crystal	space group	case	theory	remark	defect formation energy [eV]
In3PAs2	Cm, No. 8	neutral vacancy on the In sublattice (V_In) (site 5 of 6), 36-atom cell, chemical potentials of the pure elements	DFT (LDA)	doubtful: it includes the strain energy of another functional's geometry	3.74
Mo2SSe3	Pmm2, No. 25	neutral vacancy on the S sublattice (V_S), 48-atom cell, chemical potentials of the pure elements	r2SCAN+rVV10	-	3.43
Zn7S5SeTe	R3m	neutral S vacancy (site 5 of 5), 42-atom cell, from the pure elements	DFT-HSE06	doubtful: it includes the strain energy of another functional's geometry	3.81
IrRh2NiAl4	R-3m, No. 166	neutral Ni antisite on the Ir site (Ni_Ir), 32-atom cell, chemical potentials of the pure elements	DFT-PBEsol	-	0.66
Sn4GeSSe9	P1, No. 1	neutral interstitial Se (Se_i), 30-atom cell, chemical potentials of the pure elements	vdW-DF-C09	doubtful: it includes the strain energy of another functional's geometry	0.98
Rh2InSi	P4/mmm, No. 123	neutral vacancy on the Rh sublattice (V_Rh), 32-atom cell, chemical potentials of the pure elements	SevenNet-0 (machine-learned potential)	-	1.14
CdHg3Zn2Te6	Pm, No. 6	neutral vacancy on the Zn sublattice (V_Zn) (site 1 of 2), 24-atom cell, chemical potentials of the pure elements	DFT-HSE06	doubtful: it includes the strain energy of another functional's geometry	2.96
K2HfTaO6	Fm-3m, No. 225	neutral N interstitial defect (N_i), 40-atom cell, chemical potentials of the pure elements	DFT-PBEsol	-	0.78
Mo4C3Si	Pmm2, No. 25	neutral N interstitial defect (N_i), 32-atom cell, chemical potentials of the pure elements	r2SCAN+SOC	doubtful: it includes the strain energy of another functional's geometry	1.74
MgLa2Y	P4mm, No. 99	neutral Y antisite on the La site (Y_La) (next to 8 La and 4 Y), 32-atom cell, chemical potentials of the pure elements	DFT-PBEsol	-	0.08
SrAg4In8	C2/m, No. 12	neutral Ag antisite on the In site (Ag_In) (10-fold site), 26-atom cell, chemical potentials of the pure elements	DFT-r2SCAN	-	-0.27
TiMoSeTe3	P-1, No. 2	neutral Cu interstitial defect (Cu_i), 24-atom cell, chemical potentials of the pure elements	SevenNet-l3i5 (machine-learned potential)	doubtful: it includes the strain energy of another functional's geometry	0.63
NaLiBe2P2	P-3m1	neutral Na-on-Li antisite, 54-atom cell, from the pure elements	DFT-r2SCAN	-	0.41
K3ZrNb2O9	P-3m1	neutral Zr interstitial, 30-atom cell, from the pure elements	DFT-PBEsol	-	-3.11
Ta3V2C5	R-3m, No. 166	neutral vacancy on the C sublattice (v_C) (next to 6 V), 40-atom cell, chemical potentials of the pure elements	DFT-PBEsol	-	-0.42
Ge7S3Se4	Cm, No. 8	neutral vacancy on the Se sublattice (V_Se) (site 3 of 4), 42-atom cell, chemical potentials of the pure elements	DFT (LDA)	doubtful: it includes the strain energy of another functional's geometry	2.71